Calculated properties

At the LDA on r2SCAN+rVV10 geometries level, a free-standing (010) slab of polar orthorhombic (Pca21) Hf₀.₅Zr₀.₅O₂ with 4 cation layers (polar axis c, Hf and Zr in alternate planes, bare) (remark: not checked against measurements; it may have no barrier to the lower form; only metastable) shows a surface energy σ (mean of both faces) of 2.01 J m-2, a total energy relative to the bulk m-phase (P21/c) of 875.0 meV per cation and an absolute difference in E_vac between the top and bottom surfaces of 0.00 eV.